DFT results

Calculations on InP [F-43m] (tensile axis ∥ [100], all other σ_ij = 0) with RPBE (remark: not checked against measurements) yield a nominal tensile strain at the stress maximum of 35 %.
With ωB97M-V//PBE0-D3(BJ), we obtain for the gas-phase reaction AlMe2Cl + NH3 → AlMe2(NH2) + HCl (remark: not checked against measurements) a reaction enthalpy at 298 K of 71.6 kJ mol⁻¹, a reaction Gibbs free energy at 298 K and 1 bar of 75 kJ mol⁻¹, a reaction Gibbs free energy at 500 K and 1 bar of 77 kJ mol⁻¹ and a reaction Gibbs free energy at 700 K and 1 bar of 77 kJ mol⁻¹.
With rev-vdW-DF2, we obtain for HfCl4 on the clean W-terminated WC(0001) surface (coverage 1.14 per nm², reacted: split into HfCl2 (on W) and 2 × Cl (on W), 2 Hf-Cl bonds opened) (remark: the same calculation in r2SCAN+rVV10 missed its lab check; other products may be lower) a reactive adsorption energy from the gas (negative if exothermic) of -2.82 eV.
With r2SCAN+rVV10, we obtain for the reaction [C4H9S]* + Ru(tmm)(CO)3 → [C4H9S]Ru(tmm)(CO)2* + CO (Ru(tmm)(CO)3 = tricarbonyl(trimethylenemethane)ruthenium) at a full inhibitor layer of butanethiol (bound by BuSH + OH* → C4H9S* + H2O; 3.8 per nm²), less one molecule per cell, on disordered RuO2 on Ru(0001) with an OH density of 3.8 nm⁻² (ruthenium native-oxide model) (cell footprint 1.57 nm²) (remark: not checked against measurements; its electronic state is in doubt; one patch of a glass that a learned potential made; the reference layer relaxed to a lower form) a reaction energy with the products still adsorbed, referenced to the separated reactants of 0.68 eV and a ΔE_r for non-interacting reactants going to non-interacting products of 0.94 eV.
Calculations on the reaction O-Mg(C5H5)* + NH3 → O-Mg(NH2)* + CpH (co-reactant's ligand exchange; following O-H* + MgCp2 → O-Mg(C5H5)* + CpH; the grafted Mg is bonded to one O and one OH of the surface) on α-cristobalite SiO2(101) with 4.9 single silanols per nm² (1.63 nm² cell) with HSE06-D3(BJ)//r2SCAN+rVV10 (remark: not checked against measurements; other bonds change too) yield an energy change on going from the separated reactants to the separated products of -0.56 eV, a ΔE_rxn from the separated reactants to the adsorbed products, prior to desorption of -1.11 eV and an E_des of the gaseous product of 0.55 eV.
With TASK, we obtain for interstitial H near the interface of amorphous HfO2 on amorphous In3GaZn2O8 (6.3 Å into the amorphous In3GaZn2O8 from interface 1, bonded to 1 O at charge +1, bonded to 2 In at charge -1) (remark: one site in one model; one charge is only metastable; the same calculation in HSE06 missed its lab check) a +1/0 trap level above the valence band edge of amorphous In3GaZn2O8 of 4.16 eV.
With harmonic transition-state theory on rev-vdW-DF2, we obtain for AlH(CH3)(ads) → AlH(ads) + CH3(ads) on RuAl(100) with Al termination (remark: this method missed its lab check on barriers) a log10 k_fwd (s⁻¹) at 200 °C of 8.2, a log10 k_fwd (s⁻¹) at 300 °C of 9.0, a log10 k_fwd (s⁻¹) at 400 °C of 9.5 and a common logarithm of the rate constant of the back reaction in s⁻¹ per site, at 300 °C and unit coverages of 9.5.
Calculations on a Zn atom (bonded to 4 O; 3.18 Å from the defect) at interstitial H (charge +1; as a hydroxyl; nearest metals Zn at 2.6 Å, In at 2.6 Å, In at 2.8 Å, Zn at 2.8 Å and Ga at 3.0 Å) in a-In–Ga–Zn–O with cation ratio In:Ga:Zn = 1:1:2 with r²SCAN (remark: such values missed their lab check; a learned potential made the glass) yield a ⁶⁷Zn quadrupolar coupling constant C_Q of 27.0 MHz and an asymmetry η_Q of the quadrupole coupling tensor of 0.55.
With r²SCAN, we obtain for the 90° Shockley partial in GaSb [F-43m] (Burgers vector 1/6⟨112⟩, line along ⟨110⟩, glide plane (111), core structure: glide set, with the double-period reconstruction, dipole array with cores 21 Å apart) (remark: not checked against measurements) a min. bond angle (Ga core) of 91 degrees, a widest bond angle at the gallium core of 135 degrees, a lower bound of the signed atomic volume change (Voronoi, vs. bulk) at the gallium core of -5.5 % and a maximum change in atomic Voronoi volume relative to bulk at the Ga core of 6.9 %.
With r2SCAN with semicore states, we obtain for an O atom (bonded to 2 Ga and 1 Zn at 1.85 to 1.99 Å) in Ga-Zn-O in the amorphous phase (Ga:Zn at. ratio 1:1) (pristine, quenched model 1) (remark: such values missed their lab check; a learned potential made the glass) a NQCC C_Q for ¹⁷O of -5.07 MHz.
Calculations on the reaction O-H* + HfCp2Cl2 → O-Hf(C5H5)2Cl* + HCl (HfCp2Cl2 = dichlorobis(cyclopentadienyl)hafnium) on a-MoO3 surface (4.1 OH nm⁻²) representing the native oxide of molybdenum (1.46 nm² supercell, gas pressure 10 Pa) with transition-state theory on r2SCAN+rVV10 (remark: this method missed its lab check on sticking probabilities; from a constrained structure, not a true saddle; one patch of a glass that a learned potential made; with estimated vibrations) yield an E_a(from adsorbed state, 250 °C) in the Arrhenius rate law of 0.03 eV, a log10(A / s⁻¹) for the reaction from the adsorbed state at 250 °C of 13.0, a log10 of the rate constant from the adsorbed state in s⁻¹ at 250 °C of 12.7 and a log10 of the reactive sticking probability at 250 °C of 0.0.
With PBE0-D3(BJ), we obtain for the gas-phase reaction Bi(tBu)Cl2 → BiCl2 + tBu a r(Bi-C), leaving ligand, reactant geometry of 2.282 Å, a total Wiberg-Mayer bond order to the dissociating ligand of 0.85, a compliance-based force constant of the bond that breaks of 152 N/m, a q_Bader(leaving ligand) in the reactant of -0.19 e and a ΔE_elec for dissociation into unrelaxed fragments of 222 kJ mol⁻¹.
Calculations on the aqueous equilibrium [Ce(H2O)9]⁴⁺ + H3SiO4⁻ ⇌ [Ce(H3SiO4)(H2O)7]³⁺ + 2 H2O (ligand, in any protonation state: silicate) with ωB97M-V/SMD//B3LYP-D4 with 12 explicit outer waters (remark: this method missed its lab check; the method's mean absolute error on like measurements is 1.8 log units) yield a log₁₀ K_bind (25 °C) of 7.9 and a standard Gibbs energy of reaction (Δ_rG°) at 25 °C of -45.1 kJ mol⁻¹.
Calculations on the initial uptake of MoCl5 after the inhibitor benzotriazole (100 Pa; a layer with a one-molecule gap in each cell wherever it stays) on uncovered TiN(100) compared with amorphous SiO2 having an OH density of 4.1 nm⁻² (p_precursor = 10 Pa) with transition-state theory on rev-vdW-DF2//r2SCAN+rVV10 (no better than guessing on published processes) (remark: this method missed its lab check on sticking probabilities; first steps on ideal surfaces, not a film's selectivity; one patch of a glass that a learned potential made; the slab has a lower form; this approach missed its lab check on selectivity; uptake on SiO2 may be too low; uptake on TiN(100) is rough) yield a decades of uptake selectivity, TiN(100) over SiO2, at 250 °C of -10.0.
Calculations on antipolar HfO2 (orthorhombic, Pbca, No. 61) with cation-site occupancies of 3.12% Y and 3.12% Gd and a compensating O-site vacancy fraction of 1.56% (unstressed, disorder represented by a single Hf30YGdO63 quasirandom cell) with HSE06 on r2SCAN+rVV10 geometries (remark: not checked against measurements; 4f levels left out) yield a shift of the highest occupied level from its position in the polar Pca2_1 phase, using anion alignment of -0.09 eV and a CBM position referenced to the CBM of the polar Pca21 phase, using anion alignment of 0.04 eV.
With PW6B95-D3(BJ)//ωB97X-D3(BJ), we obtain for the gas-phase silylation Ir(EtCp)(chd) + SiH4 → Ir(SiH3)(chd) + EtCpH (EtCpH: 1-ethylcyclopentadiene, chd: 1,3-cyclohexadiene) (remark: not checked against measurements) an enthalpy of reaction at 298 K of 209.0 kJ mol⁻¹.
With r2SCAN on r2SCAN+rVV10 geometries, we obtain for an I atom (no bond to the surface; accepting 3 H bonds from O) of reacted SiI4 (split into I3Si (on O) and I (with no bond to the surface)) on a-Al2O3 (7.2 OH/nm²) (adsorbate coverage of 0.90 per nm²) (remark: one small patch, and a learned potential made the glass; the surface is metastable, as it has a lower form; other products may be lower) a Bader charge on I in the ground state of -0.67 e, a final-state Bader charge of I, including the core-hole charge of 0.09 e and a change in adsorbate Bader electron population from the ground state to the core-hole state (overestimates electron transfer) of 0.19.
With r2SCAN+rVV10, we obtain for a shorted capacitor of polar (Pca21) Hf0.5Zr0.5O2 (001) between Ti-ended TiN(111) electrodes (8 cation planes thick, ordered alloy, rock-salt TiN strained to fit the film, abrupt single-domain model, polarization counted from cubic fluorite, polarized from bottom to top, with one O vacancy between cation planes 3 and 4 from the bottom, on a site that is fourfold in the bulk, one per 79 Å², neutral cell, planes counted from the interface that the polarization points away from) (remark: not checked against measurements; the film became distorted at an interface) an average Bader charge of the cations in cation plane 7 of 2.54 e and an average Bader charge of the cations in cation plane 8 of 1.96 e.
With r²SCAN, we obtain for an O atom (of a hydroxyl; neighbours Zn at 1.93 Å (which has 4 O), Zn at 1.98 Å (4 O); H at 0.980 Å; 0.98 Å from the defect) at interstitial H (charge -1; as a hydroxyl; nearest metals Zn at 2.4 Å, Zn at 2.5 Å, Zn at 2.6 Å, Ga at 2.6 Å and Zn at 3.0 Å) in a-In–Ga–Zn–O with cation ratio In:Ga:Zn = 1:3:6 (remark: not checked against measurements; a learned potential made the glass; metals trap two of the electrons, and in HSE06 such forms are almost never as stable as charge +1; includes a lasting rearrangement of the glass; without the cell's charged background, about 0.2 eV higher per unit of positive charge; with the core hole its sign may differ) an initial-state contribution to the O 1s binding energy shift from the average over O atoms in the defect-free film of 0.34 eV and an initial-state oxygen 1s core-electron binding energy minus that of the same atom without the defect of 0.10 eV.
With r2SCAN-D4//PBE0-D3(BJ), we obtain for the gas-phase reaction Ir(CO)3 → Ir(CO)2 + CO (remark: not checked against measurements; spin-orbit coupling is treated only roughly) a bond dissociation enthalpy at 298 K of 174.5 kJ mol⁻¹.
With harmonic transition-state theory on r2SCAN+rVV10//rev-vdW-DF2, we obtain for the surface reaction SiF4(a) → SiF3(a) + F(a) on the Si termination of hexagonal MoSi2(10-11) (remark: the same calculation in rev-vdW-DF2 missed its lab check on barriers) a log10 k_fwd (s⁻¹) at 200 °C of 0.7, a log10 k_fwd (s⁻¹) at 300 °C of 2.7, a log10 k_fwd (s⁻¹) at 400 °C of 4.1, a common logarithm of the rate constant of the back reaction in s⁻¹ per site, at 300 °C and unit coverages of 0.7 and a log10 of the reaction probability per incident gas molecule at 300 °C of -10.2.
Calculations on the reaction Mo(CO)6 → Mo(CO)5* + CO at a full inhibitor layer of butanoic acid (bound by nPrCOOH + NH2* → C4H7O2* + NH3; 4.3 per nm²) on a-Si3N4 slab terminated by NH2 (4.3 nm⁻²) and NH (4.3 nm⁻²) (1.16 nm² supercell, gas pressure 10 Pa) with transition-state theory on ωB97M-V//r2SCAN+rVV10 (remark: not checked against measurements; its edge-sharing tetrahedra may be unusually reactive; one patch of a glass that a learned potential made; the slab has a lower form; with estimated vibrations) yield a log10 of the rate constant from the adsorbed state in s⁻¹ at 250 °C of -9.9.
Calculations on an O atom (bonded to 1 In and 2 Ga at 1.88 to 2.10 Å) in low-density a-InGaZnO4 (ρ = 5.24 g/cm³) (pristine, quenched model 5) with LAK on r2SCAN geometries (remark: such values missed their lab check; a learned potential made the glass) yield a NQCC C_Q for ¹⁷O of 2.77 MHz.
With optB88-vdW//rev-vdW-DF2, we obtain for the elementary step Mo(NH2)(CO)* → Mo(NH)(CO)* + H* on β-Mo2N(001) (Mo/N termination) (remark: this method puts whole depositions too far uphill) a reaction energy at infinite separation of the adsorbed species of 0.08 eV.
With scalar-relativistic r2SCAN, we obtain for an isolated neutral Kr–Cs atom pair (most stable electronic state found, plus sign indicates excess positive charge on the Cs side) a dipole moment at R = 0.7 Å of -0.70 D, a dipole moment at R = 0.8 Å of -0.03 D, a dipole moment at R = 0.9 Å of 0.35 D, a dipole moment at R = 1 Å of 0.34 D, a dipole moment at R = 1.1 Å of 0.74 D and a dipole moment at R = 1.2 Å of 0.71 D.
With RPBE + a Boltzmann size-effect model, we obtain for HfMo2 [Fd-3m] (averaged over orientations, single crystal with fully diffuse surfaces) (remark: not checked against measurements; its bulk resistivity comes from a calculation that missed its lab check) a 295 K resistivity of a 5 nm-thick film of 24.3 μΩ·cm, a 295 K resistivity of a 10 nm-thick film of 18.7 μΩ·cm, a 295 K resistivity of a 20 nm-thick film of 15.6 μΩ·cm and a 295 K resistivity of a 50 nm-thick film of 13.8 μΩ·cm.
Calculations on the gas-phase dissociation RuCpMe(CO)⁺ → RuMe(CO)⁺ + Cp with ωB97M-V//ωB97X-D3(BJ) (remark: not checked against measurements) yield a fragmentation energy at 0 K of 3.98 eV.
Calculations on CsCl-type HfRh (geometry optimized at the r²SCAN level) with HSE (remark: the lattice has imaginary phonons at 295 K in one or more functionals) yield a ρλ at constant λ of 6.34 ×10⁻¹⁶ Ω m².
Calculations on [Pb(NH3)5]²⁺(aq) (roughly square pyramidal, singlet) with B3LYP-D4/C-PCM with no outer waters yield a shortest bond length from Pb to ammonia of 2.494 Å and a longest bond length from Pb to ammonia of 2.689 Å.
Calculations on an O atom (bonded to 3 Ga; 3.59 Å from the defect) at interstitial H (charge -1; as a hydroxyl; nearest metals Zn at 2.4 Å, Ga at 2.4 Å, Ga at 2.9 Å, Ga at 3.1 Å and Ga at 3.6 Å) in Ga-Zn-O in the amorphous phase (Ga:Zn at. ratio 5:1) with r²SCAN (remark: such values missed their lab check; a learned potential made the glass; metals trap two of the electrons, and in HSE06 such forms are almost never as stable as charge +1; includes a lasting rearrangement of the glass) yield a NQCC C_Q for ¹⁷O of 6.14 MHz and an asymmetry η_Q of the quadrupole coupling tensor of 0.52.
With r²SCAN, we obtain for an O atom (bonded to 1 In and 2 Ga; 2.71 Å from the defect) at an O vacancy holding one H (charge -1; as H on metal; the missing O was bonded to 1 In and 2 Ga; nearest metals Ga at 1.8 Å, Ga at 1.8 Å, In at 2.1 Å, Ga at 3.6 Å and Ga at 3.6 Å) in a-In–Ga–Zn–O with cation ratio In:Ga:Zn = 2:3:1 (remark: such values missed their lab check; a learned potential made the glass; it may ionize in a larger cell; metals trap two of the electrons, and in HSE06 such forms are almost never as stable as charge +1) a NQCC C_Q for ¹⁷O of 5.82 MHz and an asymmetry η_Q of the quadrupole coupling tensor of 0.15.
Calculations on MoCl* + H* → Mo* + HCl* on the silicon-terminated (110) surface of Mo3Si with rev-vdW-DF2 (remark: this method missed its lab check) yield an activation barrier with respect to the separately adsorbed reactants of 1.81 eV.